First-principles data

| formula | symmetry | functional | result |
|---|---|---|---|
| cubic LaGa | Pm-3m | r²SCAN | unscreened Drude plasma frequency ħω_p 3.72 eV; lowest plasmon energy 12.52 eV; interband threshold energy E_ib 0.43 eV; plasmonic quality factor −ε_1/ε_2 at 633 nm 0.09; solar absorptance α_s (opaque) 37 %; daylight transmittance of a 10 nm film 17 % |
| trigonal AuBi2 | P-3m1 | r²SCAN+rVV10 | unscreened Drude plasma frequency ħω_p 7.53 eV; minimum unscreened plasma energy over polarizations 6.76 eV; lowest plasmon energy 10.45 eV; plasmonic quality factor −ε_1/ε_2 at 633 nm 1.2; solar absorptance α_s (opaque) 16 %; daylight transmittance of a 10 nm film 16 % |
| tetragonal BaSrCa2Ni | P4/mmm | r²SCAN | unscreened Drude plasma frequency ħω_p 2.94 eV; lowest plasmon energy 5.35 eV; plasmonic quality factor −ε_1/ε_2 at 633 nm 0.56; solar absorptance α_s (opaque) 39 %; daylight transmittance of a 10 nm film 42 %; width of the hyperbolic frequency range 0.00 eV |
| trigonal Zr10Bi7 | P-31m | r²SCAN | unscreened Drude plasma frequency ħω_p 2.11 eV; minimum unscreened plasma energy over polarizations 1.94 eV; lowest plasmon energy 16.96 eV; plasmonic quality factor −ε_1/ε_2 at 633 nm 0.02; solar absorptance α_s (opaque) 46 %; daylight transmittance of a 10 nm film 28 % |
| γ-brass Ni2Zn11 | - | r²SCAN | unscreened Drude plasma frequency ħω_p 4.62 eV; lowest plasmon energy 13.05 eV; plasmonic quality factor −ε_1/ε_2 at 633 nm 0.20; solar absorptance α_s (opaque) 35 %; daylight transmittance of a 10 nm film 12 %; average imaginary part of the interband relative permittivity (800–2500 nm) 40 |
| Sr2PtGa3Al4 | P-4m2 | r²SCAN | unscreened Drude plasma frequency ħω_p 4.47 eV; minimum unscreened plasma energy over polarizations 2.64 eV; lowest plasmon energy 13.30 eV; solar absorptance α_s (opaque) 41 %; daylight transmittance of a 10 nm film 18 %; width of the hyperbolic frequency range 0.00 eV |
| tetragonal ScPd7P2 | I4/mmm | r²SCAN | unscreened Drude plasma frequency ħω_p 4.18 eV; minimum unscreened plasma energy over polarizations 3.64 eV; solar absorptance α_s (opaque) 45 %; daylight transmittance of a 10 nm film 20 %; width of the hyperbolic frequency range 0.00 eV; average imaginary part of the interband relative permittivity (800–2500 nm) 20 |
| monoclinic NaVTe2 | C2/m | r²SCAN+rVV10 | unscreened Drude plasma frequency ħω_p 1.52 eV; minimum unscreened plasma energy over polarizations 0.56 eV; lowest plasmon energy 16.14 eV; solar absorptance α_s (opaque) 69 %; daylight transmittance of a 10 nm film 53 %; width of the hyperbolic frequency range 0.00 eV |
| Ta2VGa2 | P4/mbm | r²SCAN | unscreened Drude plasma frequency ħω_p 3.49 eV; minimum unscreened plasma energy over polarizations 3.22 eV; lowest plasmon energy 19.48 eV; solar absorptance α_s (opaque) 46 %; daylight transmittance of a 10 nm film 24 %; width of the hyperbolic frequency range 0.00 eV |
| tetragonal Ti3CoIr2 | P4/mmm | r²SCAN | unscreened Drude plasma frequency ħω_p 3.91 eV; minimum unscreened plasma energy over polarizations 3.45 eV; lowest plasmon energy 13.96 eV; solar absorptance α_s (opaque) 45 %; daylight transmittance of a 10 nm film 18 %; width of the hyperbolic frequency range 0.00 eV |
| ScZrN | P-6m2 | r²SCAN | unscreened Drude plasma frequency ħω_p 2.16 eV; minimum unscreened plasma energy over polarizations 1.35 eV; lowest plasmon energy 14.43 eV; solar absorptance α_s (opaque) 47 %; daylight transmittance of a 10 nm film 28 %; width of the hyperbolic frequency range 0.00 eV |
| tetragonal Ca2Rh5GeSi2 | P4/mbm | r²SCAN | unscreened Drude plasma frequency ħω_p 2.95 eV; minimum unscreened plasma energy over polarizations 2.05 eV; lowest plasmon energy 13.22 eV; plasmonic quality factor −ε_1/ε_2 at 633 nm 0.01; solar absorptance α_s (opaque) 46 %; daylight transmittance of a 10 nm film 27 % |
| triclinic Nb4Ru5Ir | P-1 | r²SCAN | unscreened Drude plasma frequency ħω_p 4.09 eV; minimum unscreened plasma energy over polarizations 3.52 eV; solar absorptance α_s (opaque) 37 %; daylight transmittance of a 10 nm film 10 %; width of the hyperbolic frequency range 0.00 eV; average imaginary part of the interband relative permittivity (800–2500 nm) 48 |
| YNiSi | P-6m2 | r²SCAN | unscreened Drude plasma frequency ħω_p 5.20 eV; minimum unscreened plasma energy over polarizations 3.51 eV; lowest plasmon energy 15.78 eV; plasmonic quality factor −ε_1/ε_2 at 633 nm 0.71; solar absorptance α_s (opaque) 38 %; daylight transmittance of a 10 nm film 48 % |
| hexagonal Ca2IrAl3 | P63/mmc | r²SCAN | unscreened Drude plasma frequency ħω_p 3.32 eV; minimum unscreened plasma energy over polarizations 3.17 eV; lowest plasmon energy 14.32 eV; solar absorptance α_s (opaque) 47 %; daylight transmittance of a 10 nm film 25 %; width of the hyperbolic frequency range 0.00 eV |
| Pd3Au2In3 | P63/mcm | r²SCAN | unscreened Drude plasma frequency ħω_p 5.31 eV; minimum unscreened plasma energy over polarizations 5.13 eV; lowest plasmon energy 10.65 eV; plasmonic quality factor −ε_1/ε_2 at 633 nm 0.93; solar absorptance α_s (opaque) 29 %; daylight transmittance of a 10 nm film 37 % |
| rhombohedral Sr4CaY3Te8 | R-3m | r²SCAN+rVV10 | unscreened Drude plasma frequency ħω_p 3.37 eV; minimum unscreened plasma energy over polarizations 3.07 eV; lowest plasmon energy 1.44 eV; photon-energy span of the clear window above the plasmon 1.44 eV; solar absorptance α_s (opaque) 69 %; daylight transmittance of a 10 nm film 86 % |
| TiPt7Ge2 | I4/mmm | r²SCAN | unscreened Drude plasma frequency ħω_p 3.81 eV; minimum unscreened plasma energy over polarizations 3.15 eV; lowest plasmon energy 21.87 eV; solar absorptance α_s (opaque) 40 %; daylight transmittance of a 10 nm film 14 %; width of the hyperbolic frequency range 0.00 eV |
| YScNiZn | F-43m | r²SCAN | unscreened Drude plasma frequency ħω_p 4.27 eV; lowest plasmon energy 12.98 eV; solar absorptance α_s (opaque) 42 %; daylight transmittance of a 10 nm film 38 %; average imaginary part of the interband relative permittivity (800–2500 nm) 25 |
| tetragonal SrPt2Si2 | P4/nmm | r²SCAN | unscreened Drude plasma frequency ħω_p 4.95 eV; minimum unscreened plasma energy over polarizations 2.62 eV; lowest plasmon energy 16.60 eV; plasmonic quality factor −ε_1/ε_2 at 633 nm 0.72; solar absorptance α_s (opaque) 35 %; daylight transmittance of a 10 nm film 39 % |
| LaRhP | P213 | r²SCAN | unscreened Drude plasma frequency ħω_p 1.62 eV; lowest plasmon energy 14.42 eV; solar absorptance α_s (opaque) 50 %; daylight transmittance of a 10 nm film 22 %; average imaginary part of the interband relative permittivity (800–2500 nm) 25 |
| cubic AgIr5S8 | F-43m | r²SCAN | unscreened Drude plasma frequency ħω_p 1.23 eV; lowest plasmon energy 21.97 eV; solar absorptance α_s (opaque) 61 %; daylight transmittance of a 10 nm film 39 %; average imaginary part of the interband relative permittivity (800–2500 nm) 19 |
| cubic TmIr2 | Fd-3m | r²SCAN | unscreened Drude plasma frequency ħω_p 2.75 eV; lowest plasmon energy 15.70 eV; plasmonic quality factor −ε_1/ε_2 at 633 nm 0.10; solar absorptance α_s (opaque) 34 %; daylight transmittance of a 10 nm film 13 %; average imaginary part of the interband relative permittivity (800–2500 nm) 61 |
| orthorhombic NaPd3Ge2 | Imma | r²SCAN | unscreened Drude plasma frequency ħω_p 2.90 eV; minimum unscreened plasma energy over polarizations 2.78 eV; lowest plasmon energy 15.39 eV; plasmonic quality factor −ε_1/ε_2 at 633 nm 0.01; solar absorptance α_s (opaque) 48 %; daylight transmittance of a 10 nm film 29 % |
| hexagonal Zr3NiPt2Zn3 | P-62m | r²SCAN | unscreened Drude plasma frequency ħω_p 3.66 eV; minimum unscreened plasma energy over polarizations 2.90 eV; lowest plasmon energy 14.52 eV; plasmonic quality factor −ε_1/ε_2 at 633 nm 0.06; solar absorptance α_s (opaque) 40 %; daylight transmittance of a 10 nm film 19 % |
| Zr2NiRu | P4/mmm | r²SCAN | unscreened Drude plasma frequency ħω_p 3.41 eV; lowest plasmon energy 13.53 eV; solar absorptance α_s (opaque) 44 %; daylight transmittance of a 10 nm film 26 %; width of the hyperbolic frequency range 0.00 eV; average imaginary part of the interband relative permittivity (800–2500 nm) 41 |
| monoclinic Ca3Pd2Si4 | C2/m | r²SCAN | unscreened Drude plasma frequency ħω_p 3.67 eV; minimum unscreened plasma energy over polarizations 1.87 eV; lowest plasmon energy 14.44 eV; solar absorptance α_s (opaque) 49 %; daylight transmittance of a 10 nm film 35 %; width of the hyperbolic frequency range 0.00 eV |
| HfPdPt6 | P4/mmm | r²SCAN | unscreened Drude plasma frequency ħω_p 5.28 eV; minimum unscreened plasma energy over polarizations 5.02 eV; solar absorptance α_s (opaque) 34 %; daylight transmittance of a 10 nm film 14 %; width of the hyperbolic frequency range 0.00 eV; average imaginary part of the interband relative permittivity (800–2500 nm) 55 |
| orthorhombic TiTc4Al | Cmmm | r²SCAN | unscreened Drude plasma frequency ħω_p 3.43 eV; minimum unscreened plasma energy over polarizations 3.27 eV; solar absorptance α_s (opaque) 41 %; daylight transmittance of a 10 nm film 10 %; width of the hyperbolic frequency range 0.00 eV; average imaginary part of the interband relative permittivity (800–2500 nm) 35 |
| orthorhombic Sc3AgC | Imma | r²SCAN | unscreened Drude plasma frequency ħω_p 2.21 eV; minimum unscreened plasma energy over polarizations 1.77 eV; lowest plasmon energy 13.14 eV; solar absorptance α_s (opaque) 55 %; daylight transmittance of a 10 nm film 26 %; width of the hyperbolic frequency range 0.00 eV |
| orthorhombic ordered Sr0.5Ca0.5Cu5 | Pmmm | r²SCAN | unscreened Drude plasma frequency ħω_p 5.76 eV; minimum unscreened plasma energy over polarizations 4.71 eV; lowest plasmon energy 7.42 eV; plasmonic quality factor −ε_1/ε_2 at 633 nm 0.88; solar absorptance α_s (opaque) 28 %; daylight transmittance of a 10 nm film 38 % |
| cubic CaMgAgAu | F-43m | r²SCAN | unscreened Drude plasma frequency ħω_p 6.63 eV; lowest plasmon energy 7.41 eV; plasmonic quality factor −ε_1/ε_2 at 633 nm 3.1; solar absorptance α_s (opaque) 16 %; daylight transmittance of a 10 nm film 47 %; average imaginary part of the interband relative permittivity (800–2500 nm) 37 |